Simulation summary

orthorhombic ReCoP(010) surface (space group Pnma, No. 62), 3.8-Å-thick slab / GGA-PBE / surface energy γ 2.19 J m⁻²
rhombohedral InGa4Sb5 (space group R3m, No. 160) / GGA-PBEsol / ΔEf -0.09 eV/atom
orthorhombic InAl2P2As(100) surface (space group Imm2, No. 44), 8.0-Å-thick slab / HSE06@PBE / E_vac − E_CBM 3.83 eV
cubic Mo3Ru (space group Fm-3m, No. 225) / GGA-PBE / bulk modulus B0 264 GPa
hexagonal Pd3Zn(0001) surface (space group P6_3/mmc, No. 194), 9.0-Å-thick slab / PW91 / electron work function 4.93 eV
hexagonal LaCl3 (space group P63/m), (0001) surface, 8.8 Å film / GGA-PBE / average nearest-neighbor distance 2.813 Å / film thickness (nucleus to nucleus) 7.053 Å / shortest interatomic contact 2.782 Å
Li2Mg3As2Se (space group P4/mmm), P substituting for Se, 1 in 4 / GGA-PBEsol / substitutional energy 1.49 eV
trigonal MoNbAs2(10-10) surface (space group P-3m1, No. 164), 11.5-Å-thick slab / r2SCAN+SOC (remark: doubtful: it includes the strain energy of another functional's geometry) / surface energy γ 1.36 J m⁻²